r2SCAN on HSE06 geometries predicts that a Hf substitutional on Si neighboring a Zr substitutional on Si in α-quartz O$_2$Si (q = -1, S = 1/2, approximately C1 symmetry) (remark: a lower, rearranged state exists) has a net spin on all the Hf atoms of 0.22 electrons, a net spin on all the O atoms of 0.33 electrons, a net spin on all the Si atoms of 0.01 electrons and a net spin on all the Zr atoms of 0.44 electrons.

HSE06 predicts that a Tc substitutional on Hf in m-HfO$_2$ (+1 charge state, S = 1, near-C1 symmetry) has a net spin on all the Hf atoms of 0.02 electrons, a net spin on all the O atoms of 0.37 electrons and a net spin on all the Tc atoms of 1.61 electrons.

r2SCAN on HSE06 geometries predicts that a La substitutional on Zr neighboring a Ta substitutional on Hf in HfO$_4$Zr [Pc, No. 7] (polar orthorhombic polymorph, (001) planes occupied alternately by hafnium and zirconium, defect with net charge -1, electron spin 1/2 and symmetry close to C1) has a net spin on all the Hf atoms of 0.02 electrons, a net spin on all the La atoms of 0.00 electrons, a net spin on all the O atoms of 0.23 electrons, a net spin on all the Ta atoms of 0.64 electrons and a net spin on all the Zr atoms of 0.11 electrons.

DD-PBE0 on HSE06 geometries gives a P substitutional on Si neighboring an Y substitutional on Hf in tetragonal HfO$_4$Si [I4$_1$/amd, No. 141] (charge state +1, total spin 1/2, point group approx. Cs) a net spin on all the Hf atoms of -0.01 electrons, a net spin on all the O atoms of 1.04 electrons, a net spin on all the P atoms of 0.00 electrons, a net spin on all the Si atoms of -0.02 electrons and a net spin on all the Y atoms of -0.01 electrons.